DFT results

* monoclinic magnesium metasilicate [#12], +2.4% (001) biaxial strain: rigid-ion Morse (force field) strain energy 10.42 meV atom⁻¹, direction-averaged in-plane stress σ_ip (positive for tension) 6.502 GPa
* rhombohedral Al2PSb [#160], at 4 GPa: HSE06 hybrid DFT calculated minimum direct band gap 1.278 eV
* zinc-blende magnesium telluride: PET-MAD-S 1.6 (machine-learned potential) κ_l,avg (300 K) 17.10 W/m-K, Tr(κ_L)/3 at 300 K with zero isotopic mass variance 17.97 W/m-K
* tetragonal AlRh2Mg [#123]: PET-OMAD-S (machine-learned potential) G_Hill 91.45 GPa, isotropic Young's modulus in the Voigt–Reuss–Hill (VRH) scheme 230.8 GPa, elastic stiffness coefficient c11 287.4 GPa, elastic stiffness coefficient c12 90.69 GPa, elastic stiffness coefficient c13 105.8 GPa, elastic stiffness coefficient c33 273.8 GPa